First-principles data

Compound & Space group & Case & Functional & Remark & Result \\
\hline
(001) Fe$_3$Y$_4$B$_6$ surface & C2/m & a half-occupied layer of Fe termination above 2 Y & r2SCAN meta-GGA & - & local moment on the iron atoms nearest the surface 2.99 μ_B \\
(001) MnCa$_3$N$_3$ surface & Cmcm & MnCa3N3 termination above MnCa3N3 & r2SCAN meta-GGA & - & local moment on the manganese atoms nearest the surface 1.02 μ_B \\
(001) Mn$_3$Si surface & Pmmn & Mn termination above Si & r2SCAN meta-GGA & - & local moment on the manganese atoms nearest the surface 3.74 μ_B \\
(011) U$_2$MnN$_3$ surface & Immm & a half-occupied layer of Mn termination above N & r2SCAN meta-GGA & - & local moment on the manganese atoms nearest the surface 3.77 μ_B; local moment on the uranium atoms nearest the surface 1.32 μ_B \\
(101) Fe$_2$SrP$_2$ surface & I4/mmm & P termination above Fe & r2SCAN meta-GGA & - & local moment on the iron atoms nearest the surface 2.55 μ_B \\
V3S4 & C2/m & (110) surface, ending in S over V, S, V, S and V & r2SCAN meta-GGA & - & local moment on the vanadium atoms nearest the surface 1.60 μ_B \\
(101) Cr$_2$CaP$_2$ surface & I4/mmm & P termination above Cr & r2SCAN meta-GGA & - & local moment on the chromium atoms nearest the surface 3.05 μ_B \\
CrVO4-type TiPO4 & Cmcm & (010) surface, ending in P over 2 O and 2 O & r²SCAN+U & - & local moment on the titanium atoms nearest the surface 0.00 μ_B \\
(001) Mn$_2$Ca$_3$O$_6$ surface & I4/mmm & O termination above Ca & r²SCAN+U & - & local moment on the manganese atoms nearest the surface 3.03 μ_B \\
(100) Gd$_2$SrO$_4$ surface & Pnma & a half-occupied layer of Sr termination above O, O and Gd & r2SCAN meta-GGA & - & local moment on the gadolinium atoms nearest the surface 6.82 μ_B \\
(100) Sn$_4$Mn$_4$Pr$_3$ surface & Immm & Sn4Mn4Pr3 termination above Sn4Mn4Pr3 & r2SCAN meta-GGA & 4f moments left out & local moment on the manganese atoms nearest the surface 4.20 μ_B \\
(10$\bar{1}$) Fe$_2$O$_9$S$_2$ surface & C2/m & O termination above FeO$_2$ & r²SCAN+U & - & local moment on the iron atoms nearest the surface 3.71 μ_B \\
(0001) Pt$_7$Ni$_2$ surface & P$\bar{3}$1m & 3 Pt termination above Ni$_2$Pt & r2SCAN meta-GGA & - & local moment on the nickel atoms nearest the surface 1.29 μ_B \\
(110) MnSr$_2$Si$_2$O$_7$ melilite surface & - & a half-occupied layer of Mn termination above 2 O & r²SCAN+U & - & local moment on the manganese atoms nearest the surface 4.07 μ_B \\
Rb2NbF6 & P-3m1 & (10-10) surface, ending in RbF over 2 F & r2SCAN meta-GGA & - & local moment on the niobium atoms nearest the surface 0.46 μ_B \\
(110) inverse Heusler GaCoFe$_2$ surface & - & GaCoFe2 termination above GaCoFe2 & r2SCAN meta-GGA & - & local moment on the iron atoms nearest the surface 2.94 μ_B; local moment on the cobalt atoms nearest the surface 1.70 μ_B \\
(10$\bar{1}$1) AlB2-type MnB$_2$ surface & - & B termination above Mn & r2SCAN meta-GGA & - & local moment on the manganese atoms nearest the surface 3.02 μ_B \\
(1$\bar{1}$1) SrCo$_2$P$_2$O$_8$ surface & P$\bar{1}$ & O termination above Co & r²SCAN+U & - & local moment on the cobalt atoms nearest the surface 2.43 μ_B \\
Ni3Pd2 & R-3m & (01-12) surface, ending in half a plane of Ni over Ni and Pd & r2SCAN meta-GGA & - & local moment on the nickel atoms nearest the surface 0.91 μ_B \\
(011) C$_8$H$_6$Br$_2$Cl$_2$CuN$_4$ surface & P2$_1$/c & Cl termination above N, a half-occupied layer of C$_2$H$_2$, C, Cl and C & r²SCAN+rVV10 & - & local moment on the copper atoms nearest the surface 0.56 μ_B \\
(001) β-CrPO$_4$ surface & - & a half-occupied layer of Cr termination above O & r²SCAN+U & - & local moment on the chromium atoms nearest the surface 2.33 μ_B \\
(10$\bar{1}$2) ZnEuGe surface & P6$_3$/mmc & ZnGe termination above 2 Eu & r2SCAN meta-GGA & - & local moment on the europium atoms nearest the surface 6.83 μ_B \\
(010) GaV$_3$N surface & Cmcm & Ga termination above 2 V & r2SCAN meta-GGA & - & local moment on the vanadium atoms nearest the surface 0.53 μ_B \\
NbFeAs & Pnma & (001) surface, ending in Fe over As & r2SCAN meta-GGA & - & local moment on the iron atoms nearest the surface 2.99 μ_B \\